{"compound": "Co3Eu2RuSi4", "space_group": "C222, #21", "system": "uniaxially strained by +2% along [010]", "method": "DFT-PBEsol", "electronic density of states near the Fermi level (within about 0.2 eV) [states/eV per atom]": 1.166, "electron spin polarization in an energy window around E_F [%]": 62.79, "highest spin moment of any atom [Bohr magnetons]": 6.613, "E(ε) − E(0) [meV/atom]": 2.566, "applied uniaxial stress (σ > 0 for tension) [GPa]": 2.665}